Computed values

According to SCAN, tetragonal NaAlTe₂ in I4/mcm, tetragonal (uniaxially strained by +1.5% along [100]) has an energy relative to the unstrained structure of -0.015 meV per atom and a σ (uniaxial, tension positive) of -0.130 GPa. According to DFT-LDA, trigonal CdGeN₂ in P3m1, trigonal (+1% (0001) biaxial strain) has a V/N of 13.4 Å3/atom. According to revPBE, trigonal Mg₄SnSiO₈ in P3m1, trigonal has an orientationally averaged effective hole mass (harmonic average) of 3.354 m0. At the DFT-LDA level, monoclinic MnVBi₂Br₂ in Pm, monoclinic (remark: not the ground state) shows a ΔHf of -0.16 eV per atom. At the PBE0 level, 4H-Ge in P63/mmc (+1.5% biaxial strain in the (0001) plane) (remark: doubtful: the step to a band edge, which was taken from another method's bands, may not hold here) shows a calculated min. direct gap of 0.578 eV. At the DFT (PBEsol) level, tetragonal SrAl₂NbO₆ in I-42m, tetragonal shows an electronic DOS in a window of about ±0.2 eV centered on the Fermi energy of 0.491 states/eV per atom. At the DFT (PBE) level, trigonal CoAg₃Cu₂Sn₆ in P-3m1, trigonal shows an electronic DOS in a window of about ±0.4 eV centered on the Fermi energy of 0.455 states/eV per atom. According to r2SCAN meta-GGA, tetragonal Li₅InP in P4/mmm, tetragonal has an electronic DOS in a window of about ±0.2 eV centered on the Fermi energy of 0.441 states/eV per atom. At the DFT-LDA level, FeNiB2 in Pmn21 (+2% biaxial strain in the (001) plane) (remark: doubtful) shows an electronic DOS in a window of about ±0.2 eV centered on the Fermi energy of 0.306 states/eV per atom. According to rSCAN, monoclinic Ta₅NbRu₆ in C2/m, monoclinic (remark: doubtful: it includes the strain energy of another functional's geometry) has a ΔHf of -0.34 eV per atom. According to WC, monoclinic ZrTi₃Si₄ in P2₁/m, monoclinic (remark: doubtful: the average over energy may be far from the value at the Fermi level itself, and can even change the other way) has an electronic DOS in a window of about ±0.4 eV centered on the Fermi energy of 0.405 states/eV per atom. At the DFT (PBE) level, ferberite (FeWO₄) in P2/c, monoclinic (uniaxially strained by -1.6% along [001]) shows a net magnetization of 0.67 μ_B/atom. According to vdW-DF2, monoclinic HfTiMo₂C₄ in C2/m, monoclinic has an electronic DOS in a window of about ±0.2 eV centered on the Fermi energy of 0.341 states/eV per atom. According to HSE03, cubic Sn₃AlN in Pm-3m, cubic has a calculated bandgap energy of 0.00 eV. According to DFT (PBEsol), BaCa3O4 in C2/m (-1.5% biaxial strain in the (010) plane) has a calculated bandgap energy of 2.88 eV. At the DFT (PBE) level, a 2D sheet of MgAu₂SiS₄ shows a conduction band minimum below the vacuum level of 3.45 eV. According to DFT-LDA, LaBiAl2O6 in I-42m (+0.75% uniaxial strain along [100]) (remark: doubtful) has an orientationally averaged effective hole mass (harmonic average) of 1.429 m0. According to HSE06@PBE, monoclinic InYAl₄N₆ in Cm, monoclinic has a calculated min. direct gap of 3.433 eV. At the SCAN level, 2H-CuAlO2 in P63/mmc (-2% biaxial strain in the (0001) plane) shows a calculated min. direct gap of 2.754 eV. At the DFT (PBE) level, monoclinic Pb₄Zn₂SeTe₅ in Pm, monoclinic (biaxially strained by -2.4% in the (010) plane, cell otherwise fixed) (remark: doubtful) shows an orientationally averaged effective hole mass (harmonic average) of 0.279 m0. At the PET-OMat-S (machine-learned potential) level, hexagonal MnBi in P6₃/mmc, hexagonal (biaxially strained by -2.25% in the (11-20) plane, cell otherwise fixed) shows an energy relative to the unstrained structure of 12.04 meV per atom and a direction-averaged in-plane stress σip (positive for tension) of -3.758 GPa. At the DFT (PBE) level, hexagonal Re in P6₃/mmc, hexagonal (uniaxially strained by +1% along [0001]) shows an average lateral strain of -0.244 %. At the MACE-MPA-0 (machine-learned potential) level, AgHg2InSe4 in Cm (remark: without LO-TO splitting) shows a top zone-centre optical mode of 192 cm^-1. According to HSE06@PBE, GeCN2O in P21 (+0.75% shear strain between [100] and [010]) has a calculated bandgap energy of 5.41 eV. According to revPBE, a 2D sheet of BiGaSe₂Te (with the lattice vectors of BiSbSe₂Te) has a work function of 5.44 eV. According to PW91, simple cubic As (remark: doubtful) has an electronic DOS in a window of about ±0.2 eV centered on the Fermi energy of 0.422 states/eV per atom. According to DFT (PBEsol), Mg2AsI in R3m (+3% biaxial strain in the (0001) plane) has a lowest optical-branch frequency at the BZ center (negative for an imaginary mode) of 43.17 cm^-1. At the MACE-MPA-0 (machine-learned potential) level, InB3O6 in C2 shows a lowest optical-branch frequency at the BZ center (negative for an imaginary mode) of 123.0 cm^-1. According to DFT (PBEsol), trigonal Ta₃Nb₃V₂N₈ in P3m1, trigonal (-1.6% (0001) biaxial strain) has a V/N of 9.9 Å3/atom. At the DFT-LDA level, monoclinic Na₃In₂CoO₆ in C2/m, monoclinic (remark: doubtful: it includes the strain energy of another functional's geometry) shows a ΔHf of -1.78 eV per atom. At the DFT (PBEsol) level, NbV3O8 in Cmmm shows a V/N of 10.2 Å3/atom. According to r2SCAN+rVV10, ReMoSe2S2 in P3m1 has a density of states at the Fermi energy of 0.510 states/eV per atom.